Simulation summary

Formula	Space group	Case	Functional	Remark	Lowest stable charge [e]
silicon carbodiimide nitride (Si$_2$CN$_4$)	Aea2, orthorhombic	point defect $\mathrm{Pt_{C}}$	r²SCAN with HSE06 band edges	the carriers may be the host's own; a charge may not be stable	-4
hexagonal cadmium selenide	-	point defect $\mathrm{Nb_{Cd}}$	HSE06	a further charge may be stable	0.00
tellurantimony (antimony tritelluride)	-	point defect $\mathrm{Re_{Sb}}$	HSE06	a charge may not be stable; this method missed its lab check	-1
HfZrO4	P-1	As on O's site, an ordered alloy, on the 2i site with 1 Hf + 2 Zr + 1 O neighbours at a mean 2.20 Å	DD-RSH-CAM	the carriers may be the host's own; a charge may not be stable; a further charge may be stable; this method missed its lab check	-3
ferroelectric LN	R3c, rhombohedral	point defect $\mathrm{Mn_{Nb}}$	HSE06	a charge may not be stable; a further charge may be stable; this method missed its lab check	-3
ScAl7N8	Cm	Nb on Al's site, an ordered alloy, on the 2a site with 4 N neighbours at a mean 1.91 Å	HSE06	a charge may not be stable	-2
monoclinic hafnium dioxide	P2$_1$/c, monoclinic	point defect $\mathrm{Mo_{Hf}}$	HSE06	a charge may not be stable; a further charge may be stable	-4
InAl3As4	P-43m	Zr on Al's site, an ordered alloy	DD-RSH-CAM	a lower state may be missing; a charge may not be stable; a further charge may be stable; this method missed its lab check	-1
cubic Dy2O3	-	substitutional rhodium impurity at the dysprosium site, lattice site of multiplicity 8 and Wyckoff letter a, bonded to 6 O, bond lengths averaging 2.28 Å	DD-RSH-CAM	a charge may not be stable; a further charge may be stable	-4
YAG (Y3Al5O12)	Ia-3d	Co on Y's site	r²SCAN with HSE06 band edges	a further charge may be stable; this method missed its lab check	-2
MgZn3Se4	P-43m	interstitial As, an ordered alloy	r²SCAN with HSE06 band edges	a lower state may be missing; a further charge may be stable	-1
rhombohedral lanthanum aluminum oxide	R-3c, rhombohedral	point defect $\mathrm{Ti_{Al}}$	r²SCAN with HSE06 band edges	a charge may not be stable; a further charge may be stable; this method missed its lab check	-1